DFT results

Task: estimate the PET-OMAD-S (machine-learned potential) result for Ga4NAs3 (space group Pmm2).
Answer: formation energy -0.23 eV/atom

Q: What does HSE06 give for CaAu5Ge2 (space group Immm) (remark: doubtful: it includes the strain energy of another functional's geometry)?
A: The formation energy is -0.25 eV/atom.

Q: What does HSE06 give for monoclinic MgHgZn2S3Se (space group Cm)?
A: The formation energy is -0.91 eV/atom.

Task: estimate the PBEsol result for monoclinic Mn2HfZr2S8 (space group C2/m).
Answer: formation energy -1.23 eV/atom

Task: estimate the vdW-DF-cx result for C12H4N2S2 (space group P-1) (remark: doubtful: it includes the strain energy of another functional's geometry).
Answer: formation energy 0.32 eV/atom

Q: What does PBEsol give for Sn3Cd4S3Se4 (space group R3m)?
A: The formation energy is -0.47 eV/atom.

Task: estimate the r2SCAN result for IrAuS4 (space group P2/m).
Answer: formation energy -0.35 eV/atom

Task: estimate the LAK result for hexagonal Ti4GeC2P (space group P-6m2) (remark: doubtful: it includes the strain energy of another functional's geometry).
Answer: formation energy -0.92 eV/atom

Q: What does LDA give for monoclinic ordered Cd0.75Hg0.25Te (space group Pc) (remark: doubtful: it includes the strain energy of another functional's geometry)?
A: The formation energy is -0.16 eV/atom.

Q: What does PBEsol give for monoclinic Ni2Co3Cu3Al2 (space group Pm)?
A: The formation energy is 0.06 eV/atom.

Task: estimate the r2SCAN result for ScPd6In2 (space group P-62m).
Answer: formation energy -0.61 eV/atom

Q: What does PBEsol give for Ga6BAs7 (space group R3m)?
A: The formation energy is -0.18 eV/atom.

Task: estimate the HSE06 result for monoclinic KBiSSe (space group Cm).
Answer: formation energy -0.83 eV/atom

Task: estimate the r2SCAN-L result for tetragonal Fe2TlSe2 (space group I4/mmm) (remark: doubtful: it includes the strain energy of another functional's geometry).
Answer: formation energy -0.27 eV/atom

Q: What does PET-OMat-S (machine-learned potential) give for cubic Ir3CuN (space group Pm-3m)?
A: The formation energy is 0.61 eV/atom.

Task: estimate the BLYP result for ScNbO4 (space group C2/c) (remark: doubtful: it includes the strain energy of another functional's geometry).
Answer: formation energy -3.21 eV/atom